Calculated properties

Within DD-PBE0, hydrogen interstitial (H_i) in a-In-Si-Zn-O with In:Si:Zn = 3:1:2 (remark: a learned potential made the glass; leaves out levels buried in the valence band) is found to have a std. dev. over sites of the occupied H KS level, charge -1 of 0.34 eV.
Within r2SCAN, cleavage fracture on a (100) plane decorated with Hf_Mo substitutional defects in Mo (No. 229) (hafnium sheet concentration 2.52/nm², equivalent to 1 in every 4 primitive planar cells, neutral supercell, split at an interlayer distance of 1.58 Å) (remark: r2SCAN probably overstates the clean faces' magnetism) is found to have a tensile stress across the cleavage plane when rigidly opened by 0.25 Å of 29.7 GPa, a tensile stress across the cleavage plane when rigidly opened by 0.45 Å of 39.1 GPa, a tensile stress across the cleavage plane when rigidly opened by 0.61 Å of 41.0 GPa, a tensile stress across the cleavage plane when rigidly opened by 0.65 Å of 40.9 GPa, a tensile stress across the cleavage plane when rigidly opened by 0.9 Å of 37.8 GPa and a tensile stress across the cleavage plane when rigidly opened by 1.4 Å of 27.2 GPa.
Within RPBE on rescaled r²SCAN geometries, a self-supporting film (orientation (100), thickness 0.73 nm) of OsSi (No. 221) (5 atomic layers, symmetric Si termination) (remark: a lower magnetic state may have been missed; functionals differ widely on its moments) is found to have a maximum atomic magnetic moment of 0.00 μB.
the cleavage of the Al–As bond by H3PO4 in water for the Al(OH)2(H2O)-AsH2 cluster model of AlAs (microsolvated by 3 extra waters, 1 mol/L etchant, metal binds the entering ligand first) was studied in r²SCAN-D4/SMD//B3LYP-D4 (remark: this method missed its lab check; includes the metal's uptake of water; the metal may hold too few waters), where its relative Gibbs energy of the pre-reactive complex (25 °C, separated reactants as zero) equals -30.2 kJ/mol, its ΔG_TS1 relative to the sum of the isolated reactants (Al–O bond making, T = 25 °C) equals 4.5 kJ/mol, its relative Gibbs energy of intermediate 1 (bond intact, new group other than H2O on the metal center, 25 °C, separated reactants = 0) equals -3.3 kJ/mol, its Gibbs free energy of TS2 (2 H transfers) relative to the separated reactants at 25 °C equals -6.8 kJ/mol, its ΔG(IM2) relative to isolated reactants (bond unbroken, new metal-bound group other than H₂O, T = 25 °C) equals -56.5 kJ/mol and its free energy of the third activated complex (H transfer) relative to the sum of the individual reactant free energies at 25 °C equals -17.8 kJ/mol.